| compound | system | method | remark | net areal density of Ni atoms added per cycle at 400 °C [atoms/nm²] | net areal density of Si atoms added per cycle at 400 °C [atoms/nm²] |
|---|---|---|---|---|---|
| NiCl2/Si3H8 thermal ALD process for Ni2Si on Ni-terminated δ-Ni2Si(100) (indexed with b < a < c) | doses: 10 Pa for 2 s then 100 Pa for 10 s, with 5 s purges | a mean-field microkinetic model on r²SCAN+rVV10//rev-vdW-DF2 (worse than guessing on published processes) | this model missed its lab check; growth from the precursor alone may be false; some by-products' volatility is assumed; saturation is unsure, as dense layers rebuild the surface; unlimited, CVD-like growth from an endless supply of gas, off the film's composition; the amount may depend on the film's assumed reach | 52 | 100 |